Calculated properties

Ti2In5 (space group P4/mbm), Ag substituting for Ti, 1 in 8 by GAM (remark: doubtful: it includes the strain energy of another functional's geometry) => ΔE_sub 1.1 eV
ZnAl2O4 spinel (space group Fd-3m), Mo substituting for Al, 1 in 8 by HSE06 => unit-cell parameter a 8.170 Å, average of the 6 shortest interatomic distances from the doping site 2.085 Å, change in average atomic volume 3.325 %
orthorhombic Mn3Fe4Co2Ni (space group #47), (110) face, t_film = 8.0 Å by HSE06 => net magnetic moment μ 2.7 μB per atom
monoclinic ordered Hg0.5Zn0.5S (space group #8), (010) face, t_film = 5.9 Å by HISS => electron affinity (EA) 3.9 eV
TiRu2Ge, (110) thin film, ~8 Å thick by WC => work function 4.3 eV
tetragonal ordered LaIn0.5Ga0.5 (space group #123), (110) face, t_film = 8.0 Å by r2SCAN+rVV10+SOC => surface energy 1.1 J/m2
monoclinic Cu2ZnSiS3Se (space group #8) by HSE06 => volume 19 Å³ per atom
tetragonal MnAgAl2 (space group #123), (110) face, t_film = 9.8 Å by r2SCAN => net magnetic moment μ 0.8 μB per atom